{"compound": "Cs2AgAlCl6", "space_group": "Fm-3m", "method": "r2SCAN", "static relative permittivity": 8.4}
{"compound": "ZnAl2SeTe3", "space_group": "P1, triclinic", "system": "-2.25% strain along the [001] axis, no transverse cell relaxation", "method": "PBEsol", "static relative permittivity": 10.8}
{"compound": "Cs2SbOF5", "space_group": "I4mm", "method": "r2SCAN+D3(BJ)-ATM", "static relative permittivity": 5.3}
{"compound": "LiMgBO3", "space_group": "P-1, triclinic", "system": "at the lattice parameters of LiCdBO3", "method": "PBEsol", "static relative permittivity": 10.3}
{"compound": "barium gold oxide (BaAu2O2)", "space_group": "I41/amd, tetragonal", "method": "PBEsol", "static relative permittivity": 21.4}
{"compound": "lithium silver chloride (LiAgCl2)", "space_group": "P-4m2, tetragonal", "method": "AM05", "static relative permittivity": 5.7}
{"compound": "yttrium sulfide (Y2S3)", "space_group": "P-3m1, trigonal", "method": "r2SCAN", "static relative permittivity": 20.6}
{"compound": "potassium mercury indium selenide (KHg2InSe4)", "space_group": "I222, orthorhombic", "method": "r2SCAN", "static relative permittivity": 9.3}
{"compound": "cadmium hafnium nitride (CdHfN2)", "space_group": "I-42d, tetragonal", "system": "at the lattice parameters of ZnHfN2", "method": "PBEsol", "static relative permittivity": 10.5}
{"compound": "In3BP3Sb", "space_group": "Amm2, orthorhombic", "method": "r2SCAN", "remark": "doubtful", "static relative permittivity": 14.7}
{"compound": "sodium aluminum iodide (Na2AlI3)", "space_group": "Immm, orthorhombic", "method": "PBEsol", "remark": "doubtful: it relaxed to a cell whose proportions differ from the given one's by over 8%", "static relative permittivity": 19.7}
{"compound": "Cs2PtF4Cl2", "space_group": "I4/mmm, tetragonal", "method": "r2SCAN", "static relative permittivity": 6.0}
{"compound": "Au2In2TeSe3", "space_group": "P1, triclinic", "method": "r2SCAN", "static relative permittivity": 12.4}
{"compound": "sodium tantalum bismuth oxide (Na2TaBiO6)", "space_group": "R3, rhombohedral", "system": "(10-10) in-plane biaxial strain of +1.6%", "method": "PBEsol", "static relative permittivity": 52.6}
{"compound": "Mg2BN2Cl", "space_group": "C2/c, monoclinic", "method": "r2SCAN", "static relative permittivity": 7.7}
{"compound": "sodium gallium sulfide (NaGaS2)", "space_group": "I-42d, tetragonal", "method": "r2SCAN", "static relative permittivity": 7.9}
{"compound": "AlGaP2O8", "space_group": "C2, monoclinic", "method": "r2SCAN", "static relative permittivity": 4.3}
{"compound": "KBrF", "space_group": "I4/mmm, tetragonal", "method": "r2SCAN", "static relative permittivity": 7.6}
{"compound": "RbPbIrH6", "space_group": "P3m1", "system": "on the lattice of KPbIrH6", "method": "r2SCAN", "static relative permittivity": 21.8}
{"compound": "trigonal Li2ZrF6", "method": "r2SCAN", "static relative permittivity": 9.1}
{"compound": "barium zirconium lead oxide (Ba2ZrPbO6)", "space_group": "I4/m, tetragonal", "method": "PBEsol", "static relative permittivity": 32.1}
{"compound": "Ga2SiTe", "space_group": "I-42d, tetragonal", "system": "+1% uniaxial deformation along [001]", "method": "PBEsol", "remark": "doubtful", "static relative permittivity": 17.0}
{"compound": "yttrium indium selenide (YInSe3)", "space_group": "R3c, rhombohedral", "method": "r2SCAN", "static relative permittivity": 21.0}
{"compound": "Sc2ZnGeO6", "space_group": "R3, rhombohedral", "system": "+5.4% [11-20]/[1-100] shear strain", "method": "r2SCAN", "static relative permittivity": 18.1}